| Formula | Space group | observed | Method | Remark | Result |
|---|---|---|---|---|---|
| tetragonal Rh3CuIn4 | No. 139 | - | r²SCAN | - | EFG tensor eigenvalue Vzz for Cu 2.52 ×10²¹ V/m²; Cu quadrupolar asymmetry parameter ηQ 0.00; unsigned quadrupole coupling constant (QCC) of Cu 13.4 MHz; highest ν_NQR(Cu) 6.71 MHz; EFG tensor eigenvalue Vzz for In 6.14 ×10²¹ V/m²; In quadrupolar asymmetry parameter ηQ 0.29 |
| orthorhombic Sc6RhPd5 | No. 65 | - | r²SCAN | - | spectral position of the reflectivity minimum 420 nm; reflectance R(λ_dip) 23 % |
| monoclinic Fe5Co2 | No. 12 | - | r²SCAN | - | ρλ along the worst axis 11.6 ×10⁻¹⁶ Ω m²; spin polarization of the current 71 % |
| MgO | - | - | r²SCAN | - | O 2p orbital occupancy per atom 5.5; oxygen 2p band centre (filled states only, valence band top at zero) -1.83 eV |
| orthorhombic C5H4N4S | No. 72 | - | r2SCAN+rVV10 | - | shortest H–N bond length 1.03 angstrom; shortest C–H bond length 1.08 angstrom; shortest C–N bond length 1.31 angstrom; C–C nearest-neighbor distance 1.40 angstrom; shortest C–S bond length 1.66 angstrom |
| tetragonal CmPo2O5Br | No. 139 | - | r²SCAN | - | abs(ms) on Cm (SOC) 6.48 μB |
| orthorhombic PaBrCl4 | No. 58 | - | r2SCAN with spin–orbit coupling | - | energy separation of the spin-split valence bands 0.00 meV; valence-band spin-splitting coefficient α 0.00 eV Å; energy separation of the spin-split conduction bands 0.00 meV; linear spin-splitting coefficient of the conduction band 0.00 eV Å |
| monoclinic Sr2Pd6GaSi | No. 12 | - | r²SCAN | - | R(450 nm) 55 %; R(550 nm) 49 %; R(633 nm) 50 %; R(650 nm) 50 % |
| θ-Ni2Si | P63/mmc | Ni2Si (Pnma): band gap 0 eV (metallic, no gap) | HSE | - | calculated band gap 0.00 eV |
| monoclinic SrLaIn2 | No. 11 | - | r²SCAN | - | ρλ along the worst axis 104 ×10⁻¹⁶ Ω m² |
| Hf2Cr3Si | R-3m | - | r²SCAN | - | average partial charge on hafnium by Bader partitioning 1.20 e; average partial charge on chromium by Bader partitioning -0.35 e; average partial charge on silicon by Bader partitioning -1.35 e |
| triclinic C28H26N4NiO10 | No. 2 | - | HSE | - | calculated minimum direct energy gap 3.61 eV |
| monoclinic K3CeBi2Te6 | No. 12 | - | r2SCAN+rVV10 shifted to the HSE06 gap | - | calculated offset of the absorption onset above the band gap 1.17 eV; direct absorption edge (α = 10 μm⁻¹) 3.88 eV; linear absorption coefficient (direct transitions, 589 nm) 0.00 per μm; limiting efficiency of a 0.5-micrometre-thick solar cell based on the direct absorption spectrum 1.3 % |
| triclinic C26H20N4O18Tb2 | No. 2 | - | r2SCAN+rVV10 | 4f levels left out | rate of change of the band gap with pressure -4.0 meV/GPa; calculated hydrostatic deformation potential of the gap (dE_g/dlnV) 0.09 eV; calculated V(∂Eg^dir/∂V) 0.11 eV; inverse volume compressibility 21.7 GPa |
| hexagonal Zr6CoAu2 | No. 189 | - | r²SCAN | - | Zr 4d PDOS at EF (states/eV/Zr atom) 1.41; Co 3d PDOS at EF (states/eV/Co atom) 0.75; Au 5d PDOS at EF (states/eV/Au atom) 0.18 |
| monoclinic Mn3O4F2 | No. 14 | - | r2SCAN+U | - | net magnetization 1.22 μ_B/atom |
| Zr2Mn3Ir | R-3m | - | r²SCAN | - | volume-normalised absorption cross-section of a small spherical particle in water over 400–700 nm 12 μm²/μm³; volume-normalised absorption cross-section of a small spherical particle in water over 700–1350 nm 4.4 μm²/μm³ |
| Ru3GaGe2 | P4/mmm | - | r²SCAN | - | average partial charge on ruthenium by Bader partitioning -0.46 e; average partial charge on gallium by Bader partitioning 0.57 e; average partial charge on germanium by Bader partitioning 0.41 e |
| Li4FeSi2O7 | Cc | - | r2SCAN+U shifted to the HSE06 gap | - | n at 589 nm along the indicatrix axis 13° from the crystallographic c axis 1.66; n (E ∥ b, λ = 589 nm) 1.66; refractive index for 589 nm light polarised at an angle of 17° to the a-axis 1.67 |
| orthorhombic RbLuF4 | No. 63 | - | r²SCAN | - | m*h,a 25 m0; effective hole mass parallel to b 29 m0 |
| tetragonal Mg2Pd8As | No. 123 | - | r²SCAN | - | elastic tensor component C11 192 GPa; elastic tensor component C12 127 GPa; elastic tensor component C13 123 GPa; elastic tensor component C33 189 GPa; elastic tensor component C44 62.1 GPa; elastic tensor component C66 73.0 GPa |
| HfNb2Mo8 | C2/m | - | r²SCAN | - | EFG tensor eigenvalue Vzz for Nb -1.43 ×10²¹ V/m²; Nb quadrupolar asymmetry parameter ηQ 0.59; unsigned quadrupole coupling constant (QCC) of Nb 11.0 MHz; highest ν_NQR(Nb) 1.79 MHz |
| monoclinic NaLiZn2H6 | No. 15 | - | r²SCAN | - | electron effective mass for density of states calculations 0.53 m0; 300 K effective density of conduction-band states NC 9.5e+18 cm⁻³; energy distance from the lowest conduction band to the next 1.42 eV; effective hole mass 1.6 m0; density of states effective mass of holes 3.8 m0; valence-band effective DOS at 300 K 1.8e+20 cm⁻³ |
| orthorhombic CeYTe6 | No. 38 | - | r2SCAN+rVV10 | - | electronic density of states N(EF) with SO coupling 0.33 per eV per atom |
| monoclinic C5H11CoNO7S | No. 4 | - | r2SCAN+rVV10 | - | valence-band separation Ev1 − Ev2 within the VBM spin channel 0.00 eV; energy spacing ΔE between the α- and β-spin valence-band tops 0.37 eV |
| monoclinic La4RuAg2 | No. 12 | - | r²SCAN | - | bulk modulus 35 GPa |
| rhombohedral Ra3V2S8 | No. 166 | - | r2SCAN+rVV10 shifted to the HSE06 gap | - | calculated offset of the absorption onset above the band gap 0.18 eV; direct absorption edge (α = 10 μm⁻¹) 2.56 eV; linear absorption coefficient (direct transitions, 589 nm) 0.00 per μm; limiting efficiency of a 0.5-micrometre-thick solar cell based on the direct absorption spectrum 12.6 % |
| trigonal Ti2S3 | No. 163 | - | r²SCAN | - | Ti 3d orbital occupancy per atom 2.8; occupied Ti 3d band centre relative to EF -3.18 eV; S 3p orbital occupancy per atom 4.6; occupied S 3p band centre relative to EF -4.22 eV |
| Ba3Al2Sb4 | C2/m | - | r2SCAN+rVV10 | - | shortest Al–Sb bond length 2.65 angstrom; shortest Ba–Sb bond length 3.42 angstrom |
| Mg2RuGa6 | P-3m1 | - | r²SCAN | - | Ru 4d PDOS at EF (states/eV/Ru atom) 0.62; Ga 4s PDOS at EF (states/eV/Ga atom) 0.042; Ga 4p PDOS at EF (states/eV/Ga atom) 0.24 |
| triclinic SrCo(CO3)2 | No. 2 | - | HSE | - | size of the largest magnetic moment inside any cobalt atomic sphere 2.66 μB |
| tetragonal Cr5Ir | No. 123 | - | r²SCAN | - | fractional change in magnetic moment per fractional change in volume 2.02; inverse volume compressibility 124 GPa |